Simulation summary

When the reaction H(g) + Cl* → HCl(g) (abstraction by a radical) at a surface Si atom on Cl-covered Si(001)-2×1, strained by +1.5% in its plane (2.44 nm² cell) is calculated with transition-state theory on RPBE//r2SCAN+rVV10 (remark: r2SCAN+rVV10 missed its lab check on barriers), the base-10 logarithm of the per-site rate (s⁻¹, per free site) of barrier crossing from the gas at 1 Torr and 400 °C is 4.0, the base-10 logarithm of the per-site rate (s⁻¹, per free site) of barrier crossing from the gas at 1 Torr and 600 °C is 4.5, the base-10 logarithm of the per-site rate (s⁻¹, per free site) of barrier crossing from the gas at 1 Torr and 800 °C is 4.8 and the base-10 logarithm of the per-site rate (s⁻¹, per free site) of barrier crossing from the gas at 1 Torr and 1000 °C is 5.1.

We ran rev-vdW-DF2 on SiMe3(OH) adsorbed on bare CoSi2(111), ending in a Si-Co-Si trilayer (coverage 0.91 per nm², intact) and found that its shortest O-Si bond length between adsorbate and surface is 1.91 angstrom.

We ran RPBE-D3//r2SCAN+rVV10 on InMe3 adsorbed on fluorinated monoclinic HfO2(-111), with 18.3 F per nm² (coverage 0.76 per nm², intact) (remark: not checked against measurements; partly dissociated, with a bond stretched by over 18%; the surface is metastable, as it has a lower form; at best metastable, as a reacted form is lower in r2SCAN+rVV10; a bond of the surface opens) and found that its electronic adsorption energy ΔE_ads, exothermic negative is -0.44 eV.

When an inhibitor layer of isopropanol (bound by iPrOH → C3H7O* + H*, opening a bond of the surface) on amorphous SiO2 with 4.1×10¹⁴ OH/cm² (1.45 nm² cell) is calculated with ωB97M-V//r2SCAN+rVV10 (remark: r2SCAN+rVV10 missed its lab check on layers' densities and losses; one more molecule would fit; one patch of a glass that a learned potential made; sensitive to the site; the slab has a lower form; this layer may not form), the saturation coverage θ_sat (filled until no sites remain or further molecules gain over 0.7 eV less than the first) is 1.4 molecules per nm².

When gaseous Ti(NEt2) (name: (diethylamido)titanium) is calculated with B2GP-PLYP-D3(BJ)//ωB97X-D3(BJ) (remark: not checked against measurements; a ground state's spin is unsure; an electronic state is unsure; not a one-electron transition, so may not be a spectrum's first strong band), the IE_v is 5.67 eV.

We ran rev-vdW-DF2 on CHCC adsorbed on the Cu (111) facet and found that its net Bader charge of the adsorbate is -0.93 e, its ΔΦ upon adsorption (1 adsorbate per 0.9 nm²) is -0.10 eV and its harmonic ν_max of the adsorbate is 3060 cm-1.

We ran PBE0-D3(BJ)//ωB97X-D3(BJ) on the gas-phase ion-pair formation e⁻ + CF3CH=CF2 → CF2=CH⁻ + CF3⁺ + e⁻ (parent molecule: 1,1,3,3,3-pentafluoropropene) (remark: not checked against measurements) and found that its thermochemical threshold at 0 K is 11.95 eV.

When an O atom (bonded to 2 In and 1 Ga; 2.53 Å from the defect) at an O vacancy holding one H (charge -1; as H on metal; the missing O was bonded to 1 In, 1 Ga and 1 Zn; nearest metals Zn at 1.8 Å, In at 1.8 Å, In at 2.8 Å, In at 2.9 Å and Ga at 3.1 Å) in a-InGaZnO (In:Ga:Zn = 4:2:3) is calculated with DFT-r2SCAN (remark: not checked against measurements; a learned potential made the glass; metals trap two of the electrons, and in HSE06 such forms are almost never as stable as charge +1; without the cell's charged background, about 0.2 eV higher per unit of positive charge; with the core hole its sign may differ), the initial-state contribution to the O 1s binding energy shift from the average over O atoms in the defect-free film is -0.34 eV and the initial-state O 1s core-level binding energy shift relative to the same atom in the defect-free structure is -0.13 eV.

We ran HSE06 on r2SCAN geometries on an O atom (bonded to 1 Ga and 3 Zn; 3.89 Å from the defect) at an O vacancy holding two H (charge 0; as two H on metals; the missing O was bonded to 1 In, 1 Ga and 1 Zn; nearest metals Ga at 2.2 Å, Zn at 2.2 Å, In at 2.3 Å, Zn at 3.3 Å and Zn at 3.5 Å) in a-InGaZnO (In:Ga:Zn = 1:3:6) (remark: such values missed their lab check; a learned potential made the glass) and found that its ¹⁷O quadrupole coupling constant (C_Q) is -2.53 MHz.

When the gas-phase reaction RhCp(CO)(SMe2) → RhCp(CO) + Me2S is calculated with a collision-limit estimate on ωB97M-V//PBE0-D3(BJ) (remark: not checked against measurements; a ground state's spin is unsure), the log10 of the upper limit to the high-pressure-limit rate constant (s⁻¹) at 200 °C is 1.2, the log10 of the upper limit to the high-pressure-limit rate constant (s⁻¹) at 300 °C is 4.3 and the log10 of the upper limit to the high-pressure-limit rate constant (s⁻¹) at 400 °C is 6.5.

When gaseous MnH(CO)5 (name: pentacarbonylhydridomanganese) is calculated with PBE0-D3(BJ)//ωB97X-D3(BJ) (remark: not checked against measurements), the electron affinity E(optimized neutral) − E(optimized anion) is 0.53 eV and the anion VDE is 2.07 eV.

When the reaction Si-O + NH3 → Si-NH2 + H-O of one molecule with one Si-O bond in amorphous SiOCN (hydrogen content 11 at.%, cell composition Si40O40N18C10H14) (at one 1.68 Å bond picked for a low transition state, with the attacked Si bonded to 2 O, 1 N and 1 C, and the leaving O to 2 Si at an angle of 153° to the bond) is calculated with r2SCAN on r2SCAN+rVV10 geometries (remark: barely checked against measurements; the glass is a bond-switching model; probably about 0.2 eV too low, to judge by coupled cluster on molecules; the highest of 2 saddles), the reaction barrier measured from the free molecule and the empty glass is 0.76 eV.

When interstitial Si in diamond-cubic Ge (Fd-3m) (neutral, 1e20 defects/cm³) is calculated with r2SCAN + T-matrix and Boltzmann transport (remark: this method missed its lab check), the lattice contribution to the thermal conductivity at 200 K is 40.5 W/(m·K), the lattice contribution to the thermal conductivity at 400 K is 24.0 W/(m·K) and the lattice contribution to the thermal conductivity at 600 K is 17.5 W/(m·K).

When an O atom (bonded to 2 Ga and 2 Zn; 3.57 Å from the defect) at interstitial H (charge +1; as a hydroxyl; nearest metals Zn at 2.3 Å, Zn at 2.6 Å, Zn at 2.6 Å, In at 2.7 Å and In at 2.8 Å) in a-InGaZnO (In:Ga:Zn = 1:1:2) is calculated with DFT-r2SCAN (remark: such values missed their lab check; a learned potential made the glass), the ¹⁷O quadrupole coupling constant (C_Q) is 2.88 MHz and the electric-field-gradient (EFG) asymmetry η is 0.50.

We ran DD-RSH-CAM on iron incorporated on the germanium sublattice in cristobalite-like germanium diselenide (#122) and found that its d_min(Fe–Se), q = +1 is 2.40 angstrom, its Fe displacement from the ideal lattice site, charge state +1 is 0.16 angstrom, its d_min(Fe–Se), q = 0 is 2.39 angstrom, its Fe displacement from the ideal lattice site, charge state 0 is 0.05 angstrom, its d_min(Fe–Se), q = -1 is 2.41 angstrom and its Fe displacement from the ideal lattice site, charge state -1 is 0.01 angstrom.

When the HF-assisted hydrolysis of the B–F bond of [B(OH)F2-F]⁻ in aqueous solution (3 further explicit waters, etchant at 1 mol/L, an alternative to the lowest path found, direct path with no adduct) is calculated with LC-ωPBE-D3(BJ)/SMD//B3LYP-D4 (remark: this method missed its lab check), the ΔG‡ at 25 °C (maximum rise in G from the reactants or any prior minimum) is 100.2 kJ mol⁻¹.

When the reaction O-H* + Mo(C6H6)2 → O-Mo(C6H6)(C6H6·H)* on Cu2O(100) with 5.6×10¹⁴ cm⁻² bridging OH (copper native oxide model) (1.43 nm² cell) is calculated with HSE06-D3(BJ)//r2SCAN+rVV10 (remark: r2SCAN+rVV10 missed its lab check on barriers; a lower path may exist; a structure isn't fully relaxed), the TS energy relative to separated reactants is 0.76 eV.

We ran B3LYP-D4/C-PCM on Ge-Cl bond breaking in Ge(OH)3-Cl (etch species: OH⁻, solvent: water) (3 further explicit waters, etchant at 1 mol/L, associative path) (remark: this method missed its lab check) and found that its ΔG at 25 °C from the lower to the upper of the two points defining the ωB97M-V barrier is 49.3 kJ mol⁻¹.

When H_i in the interfacial region of Si4O5N2 on Si(001) (1.3 Å into the Si from interface 1, bonded to 1 Si at charge +1, bonded to 1 Si at charge -1) is calculated with DFT-HSE06 (remark: one site in one model; one charge is only metastable; includes a wider rearrangement of the stack; a lower state of another sort isn't counted; its depth differs with its charge; this method missed its lab check; includes rebonding), the vertical charge transition level above the Si VBM (charge 0 → +1) is 0.49 eV, the structural relaxation energy after vertical charging, q = 0 to q = +1 is 0.77 eV and the total mass-weighted displacement, +1/0 is 13.5 amu^½ Å.

We ran HSE06 on r2SCAN+rVV10 geometries on perovskite CaTiO3 with 4 Y for Ca and 4 Al for Ti in 8 formula units (one quasi-random cell, stress-free, space group P1) (remark: not checked against measurements) and found that its computed band gap is 4.36 eV.

We ran ωB97M-V/C-PCM//B3LYP-D4 with no outer waters on the aqueous ligand substitution [NbO(OH)3(H2O)2] + NH2OH → [NbO(NH2OH)(OH)3(H2O)] + H2O (ligand, in any protonation state: hydroxylamine) (remark: not checked against measurements, and ωB97M-V/SMD's mean absolute error on binding constants is 8.1 log units) and found that its log K value for the reaction at 25 °C is 2.2.

When a two-atom system of uncharged C and Sn in free space (lowest electronic state found, spin-unrestricted) is calculated with scalar-relativistic r2SCAN, the ⟨S²⟩ value at R = 0.45 Å is 0.00, the ⟨S²⟩ value at R = 0.5 Å is 0.00, the ⟨S²⟩ value at R = 0.6 Å is 0.00, the ⟨S²⟩ value at R = 0.7 Å is 0.00, the ⟨S²⟩ value at R = 0.8 Å is 0.00 and the ⟨S²⟩ value at R = 0.9 Å is 0.00.

We ran DFT-PBEsol on TiO2 in the rutile structure with Al on 2 of the Ti sites and 1 O site left vacant in 8 formula units (lowest arrangement found, (100) film at +2% biaxial strain, space group P1, the ideal rutile cell's axes) (remark: the same calculation in r2SCAN+rVV10 missed its lab check; the cell is polar, so this may be a frozen ferroelectric's response; r2SCAN+rVV10 missed a lab check of how strain shifts anatase's soft mode; undoped rutile TiO2 comes out much too soft) and found that its frequency of the a-polarised soft phonon is 261 cm-1, its frequency of the soft mode polarized along b is 258 cm-1, its soft-mode frequency along the c axis is 118 cm-1, its fractional soft-mode contribution to ε_ion along a is 0.20, its ratio of the soft-mode dielectric strength to the ionic permittivity along b is 0.12 and its relative contribution of the soft mode to the lattice dielectric constant along c is 0.73.

We ran harmonic transition-state theory on RPBE//rev-vdW-DF2 on the reaction Ti(N(CH3)2)3(NH2)(Cp)* → Ti(N(CH3)2)2(NH2)(Cp)* + N(CH3)2* on N/Ti-terminated TiN(100) and found that its log10(k1/s⁻¹), forward step, T = 200 °C is 13.0, its log10(k1/s⁻¹), forward step, T = 300 °C is 13.1, its log10(k1/s⁻¹), forward step, T = 400 °C is 13.1 and its log10 of the reverse reaction rate per site in s⁻¹ at unit coverages and 300 °C is 1.1.

We ran LAK + Boltzmann transport with a constant relaxation time on LaNi2Si2 (I4/mmm) (r2SCAN structure) (remark: the same calculation in r2SCAN missed its lab check on Hall coefficients for a constant mean free path) and found that its ordinary RH (B ∥ a, B → 0, 295 K) is 1.84 ×10⁻¹⁰ m³/C, its ordinary Hall coefficient R0 in the low-field limit (T = 295 K, H ∥ c, negative for electrons) is -1.83 ×10⁻¹⁰ m³/C and its direction-averaged ordinary low-field Hall coefficient RH at 295 K (negative for electrons) is 0.620 ×10⁻¹⁰ m³/C.

When C40 VSi2 (P6222) is calculated with TASK (remark: not checked against measurements), the Sharvin conductance per unit area through the (0001) plane is 0.384 ×10¹⁵ S/m², the Sharvin conductance per unit area through the (10-10) plane is 0.384 ×10¹⁵ S/m², the Sharvin conductance per unit area through the (11-20) plane is 0.388 ×10¹⁵ S/m², the Sharvin conductance per unit area through the (10-11) plane is 0.417 ×10¹⁵ S/m² and the average Sharvin conductance per unit area over all plane orientations is 0.407 ×10¹⁵ S/m².

When MeCN adsorbed on hydroxylated α-Al2O3(0001), with 15.3 bridging OH per nm² (coverage 0.73 per nm², intact) is calculated with RPBE-D3//r2SCAN+rVV10 (remark: not checked against measurements), the electronic adsorption energy ΔE_ads, exothermic negative is -0.50 eV.

When rock salt GaN with Zn on 4.17% of the cation sites and O on 4.17% of the anion sites (stress-free, one quasi-random Ga46Zn2N46O2 cell) is calculated with r2SCAN+rVV10, the mean Bader charge on Ga atoms is 1.77 e, the mean Bader charge on Zn atoms is 1.24 e, the mean Bader charge on N atoms is -1.76 e and the mean Bader charge on O atoms is -1.39 e.

When an O atom (bonded to 1 In, 1 Ga and 1 Zn; 2.75 Å from the defect) at an O vacancy holding two H (charge +2; as one H on metal and a hydroxyl; the missing O was bonded to 2 Ga and 1 Zn; nearest metals Ga at 1.8 Å, Ga at 1.9 Å, Zn at 2.1 Å, Ga at 2.5 Å and Ga at 3.7 Å) in amorphous In-Ga-Zn oxide (In:Ga:Zn = 2:1:1) is calculated with DFT-r2SCAN (remark: not checked against measurements; a learned potential made the glass; without the cell's charged background, about 0.2 eV higher per unit of positive charge; with the core hole its sign may differ), the initial-state contribution to the O 1s binding energy shift from the average over O atoms in the defect-free film is 0.01 eV and the initial-state O 1s core-level binding energy shift relative to the same atom in the defect-free structure is 0.04 eV.

We ran DFT-r2SCAN on an O atom (bonded to 1 In, 1 Ga and 2 Zn; 3.25 Å from the defect) at interstitial H (charge -1; as a hydroxyl; nearest metals In at 2.5 Å, Ga at 2.6 Å, Ga at 2.7 Å, In at 2.8 Å and Ga at 2.9 Å) in amorphous InGaZnO4 (remark: such values missed their lab check; a learned potential made the glass; metals trap two of the electrons, and in HSE06 such forms are almost never as stable as charge +1) and found that its ¹⁷O quadrupole coupling constant (C_Q) is 2.43 MHz and its electric-field-gradient (EFG) asymmetry η is 0.26.

When iridium incorporated on the zirconium sublattice in baddeleyite (zirconia) (charge -1) is calculated with DFT-r2SCAN (remark: such values missed their lab check), the initial-state ΔEB(O 1s), defective minus perfect crystal, for a single atom 2.0 Å from the defect centre (lower signed value of 2 site types there) is 0.18 eV, the initial-state O 1s core-level binding energy shift relative to the pristine crystal for an atom 2.0 Å from the defect center (higher value of 2 inequivalent site types at that distance) is 0.34 eV, the initial-state ΔEB(O 1s), defective minus perfect crystal, for a single atom 2.1 Å from the defect centre (lower signed value of 2 site types there) is -0.06 eV, the initial-state O 1s core-level binding energy shift relative to the pristine crystal for an atom 2.1 Å from the defect center (higher value of 2 inequivalent site types at that distance) is 0.19 eV, the initial-state ΔEB(O 1s), defective minus perfect crystal, for a single atom 2.2 Å from the defect centre (lower signed value of 2 site types there) is -0.21 eV and the initial-state O 1s core-level binding energy shift relative to the pristine crystal for an atom 2.2 Å from the defect center (higher value of 2 inequivalent site types at that distance) is -0.11 eV.

When gaseous OsH2⁻ (quartet, anion of: osmium dihydride) is calculated with ωB97X-D3(BJ), the charge on the Os atom from Hirshfeld population analysis (HPA) is -0.51 e, the q_Hirshfeld per H atom is -0.24 e, the spin population (Hirshfeld) of the osmium atom is 2.94 and the Hirshfeld spin population per H atom is 0.03.